Calculated properties

formula	space group	case	observed	functional	remark	ΔHf [eV atom⁻¹]
TaMoS4	Pmmn	sheet, 1 layer	-	PET-OMat-S (machine-learned potential)	doubtful: it includes the strain energy of another functional's geometry	-0.97
Sb4Se3Te3	-	sheet	-	LDA	-	-0.09
In₂AlGa₅N₂As₆	Cm, no. 8	-	-	PBE	-	-0.24
Pb₃O₄	P4₂/mbc, no. 135	-	formation enthalpy = -171.7 kcal/mol, or -1.064 eV/atom (red lead, 298 K)	PBEsol	-	-1.06
RuPb₂	P4₂/mnm, no. 136	-	-	PW91	doubtful: it includes the strain energy of another functional's geometry	0.26
CdSnO3	R32	-	-	PBE	-	-1.38
TaNbAsP	Pc, no. 7	-	-	PET-MAD-S 1.6+D3(BJ) (machine-learned potential)	-	-0.92
Sn₃Si₈Ge	P31m, no. 157	-	-	r2SCAN	-	0.15